Calculated properties

Task: estimate the DFT (PBEsol) result for rhombohedral Cs4ZnP2 [R-3m] (remark: doubtful).
Answer: ε_∞ (isotropic average) 5.306 and polarization-averaged long-wavelength refractive index 2.304

Task: estimate the DFT (PBEsol) result for Al3InP2AsSb [P1].
Answer: incompressibility 69 GPa